DFT results

compound & system & functional & remark & dopant or impurity segregation energy, bulk Mo substitutional site as zero (negative if trapped) [eV] \\
\hline
Zn at the Σ5 symmetric tilt grain boundary with [001] tilt axis and (310) GB plane in bcc Mo & solute on the roomiest Mo site, 0.78 nm² of boundary per solute atom & r²SCAN & this method missed its lab check & -0.15 \\